DFT results

Tl₃VF₆ (R3̄m)
functional: r²SCAN+U
field gradient Vzz (V): 9.06 ×10²¹ V/m²
field gradient's asymmetry (V): 0.00
quadrupole coupling size (V): 11.4 MHz
highest NQR line (V): 2.44 MHz
field gradient Vzz (F): 5.00 ×10²¹ V/m²
field gradient's asymmetry (F): 0.44

Am₂(CN₂)Cl₂ (C2/m)
functional: DFT-r2SCAN
field gradient Vzz (Cl): 1.23 ×10²¹ V/m²
field gradient's asymmetry (Cl): 0.10
quadrupole coupling size (Cl): 2.43 MHz
highest NQR line (Cl): 1.22 MHz

Rb₂Li₄Gd₄S₉ (C2/m)
functional: DFT-r2SCAN
field gradient Vzz (Rb): -3.20 ×10²¹ V/m²
field gradient's asymmetry (Rb): 0.74
quadrupole coupling size (Rb): 10.3 MHz
highest NQR line (Rb): 5.63 MHz

NaFeVSe₃ (P2₁/m)
functional: DFT-r2SCAN
field gradient Vzz (V): -4.84 ×10²¹ V/m²
field gradient's asymmetry (V): 0.41
quadrupole coupling size (V): 6.08 MHz
highest NQR line (V): 1.28 MHz